First-principles data

V3SI3Br4 [Cm] by r²SCAN+U+rVV10 -> mean net atomic charge of V from Bader analysis 1.53 e, mean net atomic charge of S from Bader analysis -0.96 e, mean net atomic charge of I from Bader analysis -0.43 e, mean net atomic charge of Br from Bader analysis -0.58 e
triclinic Tl2GeSe3 [P-1] by r²SCAN+rVV10 -> elastic stiffness C11 46.5 GPa, elastic stiffness C12 9.0 GPa, elastic stiffness C13 11.5 GPa, elastic stiffness C22 37.6 GPa, elastic stiffness C23 16.0 GPa, elastic stiffness C33 46.5 GPa
tetragonal Cu2Hf3Sc [P4mm] by r2SCAN meta-GGA -> mean interband ε″ (800–2500 nm) 36
tetragonal NH4Sb4F13 [I-4] by HSE06 hybrid DFT -> computed VBM–CBM gap 6.1 eV
rhombohedral Co4Zr3Mg [R-3m] by r2SCAN meta-GGA (remark: metallic, and in good metals electrons carry most of the heat) -> K/G 1.76, v_l 5.65 km s⁻¹, transverse speed of sound 3.21 km s⁻¹, Debye-averaged speed of sound 3.57 km s⁻¹, Debye temp. 425 K, minimum lattice contribution to the thermal conductivity 1.1 W m⁻¹ K⁻¹
hexagonal InScSr [P6_3/mmc] by r2SCAN meta-GGA -> Fermi-level density of states 0.15 per eV per atom
rhombohedral PuAc3K4O8 [R-3m] by r2SCAN meta-GGA -> saturation magnetic polarisation J_s 0.19 T
orthorhombic ScCuBaTe2Se [Cmcm] by r²SCAN+rVV10 -> Te 5s electron count per atom (filled states) 1.8, occupied Te 5s band center relative to the valence band maximum -11.06 eV, Te 5p electron count per atom (filled states) 5.0, occupied Te 5p band center relative to the valence band maximum -2.64 eV, Se 4p electron count per atom (filled states) 5.0, occupied Se 4p band center relative to the valence band maximum -3.47 eV
monoclinic AuAg2AsTe4 [P2/m] by r²SCAN+rVV10 -> average atomic basin volume of silver from Bader analysis 20.6 Å3, average atomic basin volume of gold from Bader analysis 23.2 Å3, average atomic basin volume of arsenic from Bader analysis 20.8 Å3, average atomic basin volume of tellurium from Bader analysis 29.1 Å3
Y6NiSi2S14 [P3] by r2SCAN meta-GGA -> saturation magnetic polarisation J_s 0.049 T
cubic K2CsAs [Fm-3m] by r²SCAN+rVV10 -> average atomic basin volume of cesium from Bader analysis 37.5 Å3, average atomic basin volume of potassium from Bader analysis 22.0 Å3, average atomic basin volume of arsenic from Bader analysis 55.5 Å3
monoclinic Pb6Sb2AsI3 [C2/m] by r²SCAN+rVV10 -> As NQCC (absolute value) 15.6 MHz, highest As NQR frequency 7.81 MHz